{"formula": "HF-aided B-O hydrolysis step in the aqueous etching of borosilicate glass (cluster model B(OH)2-OSi(OH)3)", "case": "associative attack at 1 molar etchant, with 3 more water molecules included explicitly", "xc": "PBE0-D3(BJ)/SMD//B3LYP-D4", "remark": "this method missed its lab check", "ΔG(INT) vs. separated reactants (adduct, 25 °C) [kJ/mol]": 35.5}
{"formula": "hexagonal La2O3", "sg": "P-3m1, No. 164", "case": "F_O, 6-coordinate O site, mean O–La bond length 2.73 Å, spin-only moments 1 μB (charge 0) and 0 μB (charge -1), charge -1 in a higher-lying local minimum", "xc": "HSE06 + one-dimensional multiphonon theory", "remark": "such values missed their lab check badly, and real capture can be far faster", "direct NMP electron capture cross section, 300 K, charge state 0 [cm²]": 2.5e-15, "direct NMP electron capture cross section, 150 K, charge state 0 [cm²]": 1.5e-15, "direct NMP electron capture cross section, 450 K, charge state 0 [cm²]": 3.3e-15, "electron capture coefficient C_n at 300 K by direct multiphonon capture, initial charge state 0 [cm³/s]": 2.8e-08, "local Arrhenius activation energy of the electron-capture cross-section σ_n at about 300 K, trap charge 0 before capture [eV]": 0.02}
{"formula": "one In atom on free-standing pristine monolayer 1H-MoS2, at 6% biaxial tension", "case": "at the transition state for passing through", "xc": "r2SCAN+rVV10", "distance of the atom from the monolayer mid-plane [Å]": 1.95, "In Bader charge [e]": 0.86, "m_Hirshfeld(In) [Bohr magnetons]": 0.10, "net spin magnetization [Bohr magnetons]": 1, "nearest-neighbor In–S distance [Å]": 2.42, "nearest-neighbor In–Mo distance [Å]": 2.96}
{"formula": "RuSi", "sg": "Pm-3m", "case": "W migration by the vacancy mechanism, on Si's site, paired with a vacancy of Si", "xc": "r²SCAN", "remark": "not checked against measurements; an upper bound; activation energies built on it missed their lab check", "barrier to long-range 3D migration [eV]": 3.91, "E_saddle,max (solute hops) − E_min (solute–vacancy pair) [eV]": 3.00}
{"formula": "one adsorbed H atom on an Ir(100) substrate", "xc": "RPBE", "remark": "the same calculation in r2SCAN+rVV10 missed its lab check on barriers", "E_d (hopping, easiest direction) [eV]": 0.100}
{"formula": "alpha-Al2O3", "case": "C_Al–Mg_Al pair, charge +2, spin 1, about C1 symmetry, nucleus: Mg with 6 O at 1.94 to 2.25 Å, part of the defect, 1.97 Å from the atom with the most spin", "xc": "HSE", "remark": "the sign means little, as η is near 1", "e²qQ/h for ²⁵Mg [MHz]": 6.23, "asymmetry parameter η": 0.91}
{"formula": "first transition state in the aqueous cleavage of the Si-Si bond of SiF3-SiF3 (a cluster model of silicon) by water", "case": "3 further explicit waters, in pure water, associative path; at this point: 2 Si-O bonds form", "xc": "ωB97M-V/SMD//B3LYP-D4", "Wiberg bond order between the central Si and the leaving Si": 0.84, "partial charge on the central Si from IAO population analysis [e]": 1.61, "net atomic charge of the leaving Si from IAO population analysis [e]": 1.62}
{"formula": "thermal ALD growth of Rh on the Rh(111) surface by alternating pulses of (η5-C5H4Et)Rh(CO)2 and HCOOH", "case": "doses: 10 Pa for 2 s then 100 Pa for 10 s, with 5 s purges", "xc": "a mean-field microkinetic model on r2SCAN+rVV10//rev-vdW-DF2 (worse than guessing on published processes)", "remark": "this model missed its lab check; the model has no sink for the precursor's carbon, so any that stays limits growth; the slab's lower magnetic state isn't used; no growth of Rh, with solid C favoured; that may be false, as this functional puts deposition too far uphill; not yet steady", "net per-cycle Rh growth at 400 °C [atoms/nm²]": 0.056}
{"formula": "Al_5/TiC(100) (clean surface)", "case": "minimum-energy configuration found, non-reacted with the surface", "xc": "GGA-PBEsol", "remark": "the same calculation in r2SCAN+rVV10 missed its lab check; a larger cell may hold a lower, longer shape", "energy gain per atom on clustering of isolated adatoms (positive if clustering is favorable) [eV]": 0.88, "binding energy of one atom to the rest of the adsorbed cluster, relative to an isolated adatom (positive if bound) [eV]": 0.76, "ΔE per atom relative to bulk metal [eV]": 0.03, "binding energy per atom relative to free atoms (positive = bound) [eV]": 3.78, "E_3 + E_2 − E_N (adsorbed clusters, N the total number of atoms) [eV]": 2.39}
{"formula": "zinc-blende AlAs", "sg": "F-43m", "case": "Al on As's site, net spin 3 μB at charge +1 and 2 μB at charge 0", "xc": "r²SCAN", "remark": "such energies were too low in their lab check", "E_em^vert (e⁻ capture, initial q = +1) [eV]": 1.00, "vertical optical ionization energy, electron to the conduction band, initial charge state 0 [eV]": 1.54, "photon energy of vertical emission on hole capture at charge 0, if radiative [eV]": 0.27, "vertical optical ionization energy, hole to the valence band, initial charge state +1 [eV]": 0.81}
{"formula": "ferroelectric orthorhombic HfO2", "case": "C_O, 4-coordinate O site, mean O–Hf bond length 2.18 Å, spin-only moments 0 μB (charge +6) and 1 μB (charge +5), charge +5 in a higher-lying local minimum", "xc": "HISS", "remark": "it has rearranged away from the named sites; one charge is never the lowest (negative U); an unsure charge correction; a lower structure may be missing; this method missed its lab check", "ε(6+/5+) − E_v [eV]": 4.90, "E_c − ε(6+/5+) [eV]": 2.07}
{"formula": "AlN", "case": "Ca_Al–Si_Al pair, charge +1, spin 1/2, about C1 symmetry, nucleus: Ca with 5 N at 2.17 to 2.88 Å, part of the defect, 2.22 Å from the atom with the most spin", "xc": "HSE", "remark": "the isotropic part lacks core polarization", "Ca-43 hyperfine principal value with the smallest modulus [MHz]": -9.39, "middle principal ⁴³Ca hyperfine interaction constant by absolute value [MHz]": -9.57, "largest principal ⁴³Ca hyperfine interaction constant by absolute value [MHz]": -33.9}
{"formula": "a-In–Ga–Zn–O with cation ratio In:Ga:Zn = 1:2:1", "case": "Zn atom (bonded to 4 O; 3.02 Å from the defect) at interstitial H (charge -1; as a hydroxyl; nearest metals In at 2.5 Å, Zn at 2.6 Å, In at 2.7 Å, In at 2.7 Å and Zn at 2.8 Å)", "xc": "r²SCAN", "remark": "such values missed their lab check; a learned potential made the glass; it may ionize in a larger cell; metals trap two of the electrons, and in HSE06 such forms are almost never as stable as charge +1; includes a lasting rearrangement of the glass", "⁶⁷Zn C_Q [MHz]": -22.2, "electric field gradient asymmetry parameter": 0.49}
{"formula": "reaction H2* + Cl* → HCl* + H* on Ni-terminated δ-Ni2Si(100) (axes b < a < c) precovered with 5.7 Cl per nm²", "case": "in-plane cell area 1.05 nm²", "xc": "r2SCAN+rVV10//rev-vdW-DF2", "remark": "the same calculation in rev-vdW-DF2 missed its lab check on clean surfaces' barriers; the clean surface's value is doubtful", "change in transition-state energy from the clean surface, with both energies relative to the gas [eV]": 0.24}
{"formula": "α-quartz SiO2(10-10) with 7.6 vicinal silanols per nm², after adsorbing 3.1 HF per nm²", "case": "removal of one surface atom as H2O(g), surface area of 1.31 nm² per cell", "xc": "r2SCAN+rVV10", "remark": "not checked against measurements; an upper bound", "ΔE_removal at the most favorable site found, with any ligands drawn from the surface [eV]": 0.64}
{"formula": "otherwise H-terminated Si(110)", "case": "band of the bend of SiH bonded to three Si (the higher in wavenumber of 2 such; one mode per cell) beside the reacting site before the step SiH3CH3(g) → SiH2CH3* + H* (at two bonded surface atoms (bare Si and bare Si)), in-plane cell area of 1.3 nm²", "xc": "GGA-PBEsol", "harm. freq. [cm-1]": 610}
{"formula": "TiN(111) terminated by a full monolayer of NH on the next-layer N sites", "case": "band of the antisymmetric Ti-N stretch of NH bonded to three Ti (mixed with the Ti-N stretch of NH bonded to three Ti; 19 modes per cell), in-plane cell area of 0.9 nm²", "xc": "r2SCAN+rVV10", "remark": "such values missed their lab check in r2SCAN+rVV10; an idealized termination; less sure, as it couples to atoms that were held", "harmonic band position averaged over modes with intensities as weights [cm-1]": 432, "harmonic vibrational frequency upon H-to-D isotopic substitution [cm-1]": 421}
{"formula": "Zr", "sg": "P63/mmc", "case": "Be on Zr's site", "xc": "optB86b-vdW on r2SCAN geometries", "remark": "not checked against measurements", "solution energy of Be relative to bulk Be [eV]": 0.69}
{"formula": "uncovered (111) face of CoSi2 with a terminal silicon–cobalt–silicon trilayer", "case": "surface Co atom (bonded to 7 Si, and to I and Ti of the adsorbate; 0.4 Å below the adsorbate-free surface's top heavy atom; one of 2 alike) beside reacted TiI4 (split into I3Ti (on Co and Si) and I (on Co and Si)), θ = 0.91 nm⁻²", "xc": "PBEsol ΔSCF on r2SCAN+rVV10 geometries", "remark": "its lab check passed, but had no case like this; its calibration, in a metal, may not carry over; other products may be lower", "Co 2p3/2 core-level binding energy (CLBE, Fermi-level reference, aligned to one measured peak) [eV]": 778.49}
{"formula": "all-amorphous Al2O3-on-InGaZnO4 stack", "case": "Ga atom (bonded to 3 O at 1.87 to 1.96 Å and 1 Zn at 2.45 Å; 1.5 Å from the defect's centre; 0.5 Å into the amorphous InGaZnO4 from the interface) at an O vacancy (charge 0; 0.2 Å into the amorphous InGaZnO4 from the interface) in a stack", "xc": "HSE06 ΔSCF", "remark": "atoms' shifts narrowly missed their lab check; one small model of the interface", "Ga 2p core-level shift (CLS) referenced to the same atom in the defect-free cell [eV]": -0.75}
{"formula": "β-Si3N4(0001) with 6.0 NH2/nm² and 6.0 NH/nm²", "case": "band of the skeletal bend at Ru bonded to six C and N (mixed with the skeletal bend at C bonded to O and Ru; skeletal bend at CH bonded to two C and Ru; one mode per cell) at the reacting site after the step Ru(chd)(CO)3 → Ru(chd)(CO)2* + CO (chd = 1,3-cyclohexadiene), in-plane cell area of 1.5 nm²", "xc": "r2SCAN+rVV10", "remark": "not checked against measurements; the product may have lower forms; less sure, as it couples to atoms that were held", "out-of-plane IR intensity per cell [km/mol]": 12}
{"formula": "unsaturated bond on a Si atom bonded to three other Si atoms, close to the interface of HfO2 on Si(001)", "case": "0.7 Å into the Si from interface 2, the lower (001) face of Si against HfO2, total charge 0, reaction: Si• + H2S → Si-SH + H", "xc": "r²SCAN", "remark": "one path at one site in one model; the released atom ends up bonded, not free; not checked against measurements", "ΔE_FS vs. DB⁰ + H2S(g) [eV]": -0.57}
{"formula": "Si-Si bond oxidation in an aqueous medium with HO2⁻ as the oxidant (silicon represented by a SiF3-SiH2SiH3 cluster)", "case": "extra explicit H2O: 3, etchant: 1 mol/L, reaction type: multistep oxidation", "xc": "B3LYP-D4/C-PCM", "remark": "this method missed its lab check; another path, with a much lower barrier, may be taken instead", "ΔG(lower → upper point) at T = 25 °C using the barrier-determining pair from ωB97M-V [kJ/mol]": 63.4}
{"formula": "amorphous In-Zn oxide (In:Zn = 1:5)", "case": "mean spectrum of 8 random O atoms, defect-free, quenched sample 3, 1 eV broadening, energy scale calibrated to ZnO's measured peak", "xc": "LAK with a full core hole on r2SCAN geometries", "remark": "not checked against measurements; a learned potential made the glass", "oxygen K-edge photoabsorption cross section at peak 1 of 2 [Mb]": 0.86, "oxygen K-edge photoabsorption cross section at peak 2 of 2 [Mb]": 0.82}
{"formula": "8-formula-unit SrTiO3 perovskite supercell with 2 Ba substituted for Sr and 2 Hf for Ti", "case": "disorder modeled by one SQS, zero external stress, Cc space group, a ≤ b ≤ c in pseudocubic notation", "xc": "PBEsol on r2SCAN+rVV10 geometries", "remark": "not checked against measurements", "average a-axis dynamical effective charge of oxygen [e]": -3.02, "mean Born charge of oxygen in the b direction [e]": -3.02, "mean Born effective charge Z*_cc of O [e]": -2.85}
{"formula": "aqueous cleavage of the Si-Ge bond of Si(OH)2-Ge on an edge of a ten-atom cage cut from silicon and capped with H, as on a (100) face, with Si elsewhere (a cluster model of SiGe) by OH⁻", "case": "associative attack at 1 molar etchant, with 3 more water molecules included explicitly", "xc": "ωB97M-V/SMD//B3LYP-D4", "remark": "this method missed its lab check; ωB97M-V's barriers for Ge and SiGe are far above those from measured etch rates", "overall free-energy barrier ΔG‡ (25 °C, largest climb from the reactants or any earlier minimum) [kJ/mol]": 60.4, "log10 of the per-bond transition state theory rate in s⁻¹ at 25 °C in 1 M etchant": 2.2, "log10 of the dilute-limit bimolecular TST rate constant per bond in M⁻¹ s⁻¹ at 25 °C": 6.6}
{"formula": "amorphous gallium zinc oxide with an atomic Ga:Zn ratio of 5:1", "case": "O atom (neighbours Ga at 1.85 Å (which has 5 O), Ga at 1.87 Å (4 O), Ga at 2.02 Å (5 O); 1.45 Å from the defect) at an O vacancy (charge +2; the missing O was bonded to 3 Ga; nearest metals Ga at 1.8 Å, Ga at 2.0 Å, Ga at 2.4 Å, Ga at 3.2 Å and Ga at 3.2 Å), spectral broadening 1 eV, measured ZnO peak used as the energy calibration standard", "xc": "r2SCAN with a full core hole", "remark": "such values missed their lab check; a learned potential made the glass", "rising-edge energy at 0.25 Mb in the O K-edge absorption spectrum [eV]": 532.57, "O K-edge absorption centroid position in the 528–548 eV window [eV]": 539.03, "E_peak (O K-edge XAS, peak 1 of 4) [eV]": 534.0, "energy of the 2nd of 4 maxima in the oxygen K-edge X-ray absorption spectrum [eV]": 537.6, "oxygen K-edge NEXAFS peak position (3rd peak out of 4) [eV]": 540.2, "4th peak energy in O K-XANES (of 4 peaks) [eV]": 546.1}
{"formula": "diamond(100)-(2×1), with one H on each dimer atom, after replacing 7.9 H per nm² by Cl", "case": "reaction H(surface) + 1/2 Cl2(g) → Cl(surface) + 1/2 H2(g), surface area of 1.01 nm² per cell", "xc": "rev-vdW-DF2//r2SCAN+rVV10", "remark": "r2SCAN+rVV10 missed its lab check on metals", "coverage-averaged reaction energy, 0 → this coverage [eV]": -0.19}
{"formula": "SiO2 on 4H-SiC(11-20)", "case": "C atom (bonded to 3 C at 1.51 to 1.53 Å; 0.5 Å from the defect's centre; 2.7 Å into the 4H-SiC from the interface) at a Si vacancy (charge +2; 2.2 Å into the 4H-SiC from the interface) in a stack", "xc": "HSE", "remark": "one small model of the interface; includes a wider rearrangement of the stack; atoms move off their sites", "net charge on C from ground-state IAO population analysis [e]": 0.19}
{"formula": "(100) surface of Si0.5Ge0.5 in the 2×1 reconstruction with one Cl at each end of every dimer", "case": "etch step Cl2(g) → Cl (held as an anion, near the surface but with no covalent bond to it) + Cl (on a further Ge and a further Si), with the surface's Ge-Si parted (the first reaction of Cl2 near the Si-Ge back bond of (*Ge)2(*GeCl)SiCl), near the site: one Ge that starts bonded to Si at 2.38, Ge at 2.44, Ge at 2.44 and Ge at 2.45 Å, 1.22 nm² cell", "xc": "r2SCAN+rVV10", "remark": "one random arrangement of the alloy", "outward dipole moment of the cell at the TS relative to the unreacted surface [e Å]": -0.05, "Hirshfeld charge of the reacting Ge in the TS [e]": -0.01, "Hirshfeld charge of the reacting Si in the TS [e]": 0.11, "change in surface-normal dipole per cell with products adsorbed vs. the pre-reaction surface (outward positive) [e Å]": -0.63}
{"formula": "perovskite SrHfO3 with 2 substitutional Gd_Sr and 1 V_Sr in 8 formula units", "case": "lowest-energy configuration found, zero stress, space group Pm", "xc": "r2SCAN+rVV10", "remark": "not checked against measurements; 4f levels left out", "O-projected weight of the valence band edge": 0.94, "Hf-projected weight of the conduction band edge": 0.78, "Sr-projected weight of the conduction band edge": 0.10, "O-projected weight of the conduction band edge": 0.08}
{"formula": "clean Mo(110)", "case": "N atom (in C10H24N3W; bonded to C and W, and to Mo of the surface) of reacted W(NtBu)2(NMe2)2 (split into C10H24N3W (on Mo) and C2H6N (on Mo)), θ = 0.65 nm⁻²", "xc": "r2SCAN+rVV10", "remark": "other products may be lower", "internuclear distance of the nitrogen-carbon bond [Å]": 1.49, "internuclear distance of the nitrogen-tungsten bond [Å]": 1.92, "bond length between adsorbate N and surface Mo [Å]": 2.10, "vertical offset Δz from the highest non-H atom of the pre-adsorption surface [Å]": 2.3}